According to LAK on r2SCAN geometries, a Zn atom (neighbours O at 1.96, 1.98, 1.99 and 2.01 Å; nearest metal Zn at 2.89 Å; 2.5 Å from the defect) at interstitial H (charge +1; as a hydroxyl; nearest metals Zn at 2.3 Å, Zn at 2.5 Å, Zn at 2.5 Å, In at 2.6 Å and Ga at 2.7 Å) in amorphous oxide with a metal composition of In:Ga:Zn = 1:1:4 (remark: such values missed their lab check; a learned potential made the glass) has a C_Q(⁶⁷Zn) of 7.3 MHz and an electric field gradient asymmetry parameter of 0.80. According to LAK on r2SCAN geometries, a Zn atom (bonded to 5 O; 3.84 Å from the defect) at an O vacancy holding two H (charge +2; as one H on metal and a hydroxyl; the missing O was bonded to 1 In and 3 Zn; nearest metals Zn at 1.9 Å, Zn at 2.2 Å, In at 2.3 Å, Zn at 2.8 Å and Zn at 3.1 Å) in amorphous In-Zn oxide (In:Zn = 1:5) (remark: such values missed their lab check; a learned potential made the glass) has a C_Q(⁶⁷Zn) of 24.0 MHz. According to LAK on r2SCAN geometries, a Zn atom (with a share of the trapped electrons; neighbours O at 1.97, 1.99 and 2.14 Å; nearest metal Zn at 2.54 Å; 1.82 Å from the defect) at an O vacancy (charge 0; the missing O was bonded to 1 In and 3 Zn; nearest metals Zn at 1.4 Å, Zn at 1.8 Å, In at 2.0 Å, Zn at 2.5 Å and Zn at 3.1 Å) in amorphous In-Zn oxide (In:Zn = 1:3) (remark: such values missed their lab check; a learned potential made the glass; the structure isn't a minimum in HSE06) has a C_Q(⁶⁷Zn) of 16.6 MHz and an electric field gradient asymmetry parameter of 0.44. At the r2SCAN meta-GGA level, a Zn atom (bonded to 5 O at 1.92 to 2.19 Å) in amorphous In-Ga-Zn oxide (In:Ga:Zn = 2:1:3) (defect-free, quenched sample 1) (remark: such values missed their lab check; a learned potential made the glass) shows a C_Q(⁶⁷Zn) of -27.5 MHz and an electric field gradient asymmetry parameter of 0.44. According to r2SCAN meta-GGA, a Zn atom (bonded to 4 O at 1.91 to 2.05 Å) in amorphous indium-zinc oxide (2:1 In:Zn) (pristine, quenched model 1) (remark: such values missed their lab check; a learned potential made the glass) has a C_Q(⁶⁷Zn) of 19.2 MHz and an electric field gradient asymmetry parameter of 0.87. At the r2SCAN meta-GGA level, a Zn atom (bonded to 4 O; 3.53 Å from the defect) at an O vacancy (charge +2; the missing O was bonded to 1 In, 1 Ga and 1 Zn; nearest metals Zn at 2.4 Å, In at 2.5 Å, Ga at 2.7 Å, Zn at 3.0 Å and In at 3.2 Å) in low-density amorphous InGaZnO4 (5.53 g/cm³) (remark: such values missed their lab check; a learned potential made the glass) shows a C_Q(⁶⁷Zn) of 28.7 MHz and an electric field gradient asymmetry parameter of 0.59. At the HSE06 on r2SCAN geometries level, a Zn atom (bonded to 4 O; 2.41 Å from the defect) at an O vacancy (charge +2; the missing O was bonded to 2 In and 2 Zn; nearest metals In at 2.0 Å, Zn at 2.4 Å, In at 2.5 Å, Zn at 3.2 Å and Zn at 3.3 Å) in amorphous oxide with a metal composition of In:Ga:Zn = 1:1:2 (remark: such values missed their lab check; a learned potential made the glass; includes a lasting rearrangement of the glass) shows a C_Q(⁶⁷Zn) of -27.9 MHz. At the r2SCAN meta-GGA level, a Zn atom (bonded to 5 O at 1.95 to 2.23 Å) in amorphous Ga-Zn oxide (Ga:Zn = 1:1) (defect-free, quenched sample 1) (remark: such values missed their lab check; a learned potential made the glass) shows a C_Q(⁶⁷Zn) of 13.8 MHz and an electric field gradient asymmetry parameter of 0.38. According to HSE06 on r2SCAN geometries, a Zn atom (bonded to 4 O; 3.52 Å from the defect) at an O vacancy holding one H (charge -1; as H on metal; the missing O was bonded to 2 In and 2 Ga; nearest metals In at 1.5 Å, Zn at 1.7 Å, In at 2.3 Å, Ga at 2.8 Å and Ga at 3.7 Å) in amorphous In-Ga-Zn oxide (In:Ga:Zn = 4:2:3) (remark: such values missed their lab check; a learned potential made the glass; metals trap two of the electrons, and in HSE06 such forms are almost never as stable as charge +1) has a C_Q(⁶⁷Zn) of -22.3 MHz. At the r2SCAN meta-GGA level, a Zn atom (bonded to 4 O; 3.52 Å from the defect) at interstitial H (charge -1; as a hydroxyl; nearest metals Zn at 2.4 Å, Zn at 2.5 Å, In at 2.6 Å, In at 2.6 Å and In at 2.8 Å) in amorphous In-Zn oxide (In:Zn = 1:2) (remark: such values missed their lab check; a learned potential made the glass; it may ionize in a larger cell; metals trap two of the electrons, and in HSE06 such forms are almost never as stable as charge +1; includes a lasting rearrangement of the glass) shows a C_Q(⁶⁷Zn) of 13.8 MHz and an electric field gradient asymmetry parameter of 0.70. At the r2SCAN meta-GGA level, a Zn atom (bonded to 4 O; to 5 O without the defect; 2.64 Å from the defect) at an O vacancy holding one H (charge +1; as H on metal; the missing O was bonded to 1 In and 3 Zn; nearest metals Zn at 1.9 Å, In at 1.9 Å, Zn at 2.1 Å, Zn at 2.6 Å and Zn at 3.3 Å) in amorphous indium-zinc oxide (1:1 In:Zn) (remark: such values missed their lab check; a learned potential made the glass) shows a C_Q(⁶⁷Zn) of 21.1 MHz and an electric field gradient asymmetry parameter of 0.12. At the HSE06 on r2SCAN geometries level, a Zn atom (bonded to 4 O; 2.55 Å from the defect) at an O vacancy holding two H (charge +2; as one H on metal and a hydroxyl; the missing O was bonded to 2 Ga and 1 Zn; nearest metals Ga at 1.4 Å, Zn at 1.9 Å, Ga at 2.3 Å, Zn at 3.6 Å and Zn at 3.6 Å) in amorphous gallium-zinc oxide (1:5 Ga:Zn) (remark: such values missed their lab check; a learned potential made the glass; includes a lasting rearrangement of the glass) shows a C_Q(⁶⁷Zn) of 23.2 MHz.